crystal	method	C-H separation at the saddle point for the dissociating bond [Å]	H–O distance in the transition state, forming bond [Å]	transition-state imaginary-mode wavenumber with immobile slab atoms, sign dropped [1/cm]	q_ads(TS), net Bader charge [e]	ZPE correction to the forward barrier [eV]
CH2CHO* + O* -> CH2CO* + OH* on Ru (0001)	rev-vdW-DF2	1.55	1.30	1521	-1.23	-0.15